Simulation summary

Compound	Symmetry	System	Method	Remark	Result
Ni3Si	No. 221	(311)-oriented surface, 7.3 Å film	LDA	-	D(E) averaged from about 0.2 eV below to about 0.2 eV above E_F 0.922 states/eV per atom
Cs2BiF6	No. 225	(111)-oriented surface, 5.4 Å film	HSEsol	doubtful: the average over energy may be far from the value at the Fermi level itself, and can even change the other way	D(E) averaged from about 0.2 eV below to about 0.2 eV above E_F 0.518 states/eV per atom
C49 TiSi2	-	(110)-oriented surface, 17.0 Å film	HSE12s	-	D(E) averaged from about 0.2 eV below to about 0.2 eV above E_F 0.227 states/eV per atom
Mg3PtAl3Ge2	No. 189	(10-10)-oriented surface, 17.5 Å film	HSE06	-	D(E) averaged from about 0.2 eV below to about 0.2 eV above E_F 0.198 states/eV per atom
ScZrRh2	No. 225	-	PBEsol	-	D(E) averaged from about 0.2 eV below to about 0.2 eV above E_F 0.775 states/eV per atom; mean Fermi speed 4.182 10⁵ m/s
WMo6	No. 139	(101)-oriented surface, 9.3 Å film	PBEsol	-	D(E) averaged from about 0.2 eV below to about 0.2 eV above E_F 0.763 states/eV per atom
Rh2PtIn	I4/mmm	(100) surface, 8.0 Å film	r²SCAN+SOC	-	D(E) averaged from about 0.2 eV below to about 0.2 eV above E_F 1.190 states/eV per atom
Mg5LaY2	No. 139	-	HISS	-	D(E) averaged from about 0.2 eV below to about 0.2 eV above E_F 0.514 states/eV per atom
Mg4Pd3Au	No. 166	-	PBEsol	-	D(E) averaged from about 0.2 eV below to about 0.2 eV above E_F 0.339 states/eV per atom
CeAgSi2	No. 63	(001)-oriented surface, 8.3 Å film	r²SCAN	-	D(E) averaged from about 0.2 eV below to about 0.2 eV above E_F 1.818 states/eV per atom; DOS spin polarization near E_F 70.13 %; maximum local spin moment 0.738 μB
Ni2GaS3	No. 9	(010)-oriented surface, 16.2 Å film	HSE06	-	D(E) averaged from about 0.2 eV below to about 0.2 eV above E_F 0.417 states/eV per atom
Sc5Co4Pd	No. 123	(110)-oriented surface, 6.5 Å film	vdW-DF2	-	D(E) averaged from about 0.2 eV below to about 0.2 eV above E_F 0.949 states/eV per atom
Ta3Pd	No. 65	-	r²SCAN+SOC	-	D(E) averaged from about 0.2 eV below to about 0.2 eV above E_F 0.951 states/eV per atom; mean Fermi speed 3.980 10⁵ m/s
Hf4GaSnN2	No. 187	(11-20)-oriented surface, 6.4 Å film	r²SCAN+SOC	-	D(E) averaged from about 0.2 eV below to about 0.2 eV above E_F 0.490 states/eV per atom
HfZrCN	No. 119	(100)-oriented surface, 6.9 Å film	PBEsol	doubtful	D(E) averaged from about 0.2 eV below to about 0.2 eV above E_F 0.277 states/eV per atom
BaIrCu	No. 12	(100)-oriented surface, 5.3 Å film	rVV10	-	D(E) averaged from about 0.2 eV below to about 0.2 eV above E_F 0.460 states/eV per atom
Y3C	No. 166	(11-20)-oriented surface, 7.1 Å film	HSE06	-	D(E) averaged from about 0.2 eV below to about 0.2 eV above E_F 0.603 states/eV per atom
MgLa2	No. 63	(100)-oriented surface, 3.8 Å film	r²SCAN+D4	doubtful	D(E) averaged from about 0.2 eV below to about 0.2 eV above E_F 1.453 states/eV per atom
ScNi2P2	I4/mmm	(100) surface, 3.7 Å film	PBEsol	-	D(E) averaged from about 0.2 eV below to about 0.2 eV above E_F 0.842 states/eV per atom
FeCu8	No. 139	(100)-oriented surface, 7.6 Å film	HSE12	not the ground state	D(E) averaged from about 0.2 eV below to about 0.2 eV above E_F 0.305 states/eV per atom; maximum local spin moment 3.565 μB
Mg3PdIn	No. 12	-	LDA	-	D(E) averaged from about 0.2 eV below to about 0.2 eV above E_F 0.291 states/eV per atom
Mg2ScSn3	No. 65	(100)-oriented surface, 6.7 Å film	r²SCAN	doubtful	D(E) averaged from about 0.2 eV below to about 0.2 eV above E_F 0.595 states/eV per atom
Rh8Co	No. 139	(110)-oriented surface, 11.3 Å film	HSE06	not the ground state	D(E) averaged from about 0.2 eV below to about 0.2 eV above E_F 0.648 states/eV per atom; DOS spin polarization near E_F -43.95 %; maximum local spin moment 2.364 μB
VMo3	Immm	(010) surface, 6.5 Å film	HSE06	doubtful	D(E) averaged from about 0.2 eV below to about 0.2 eV above E_F 0.775 states/eV per atom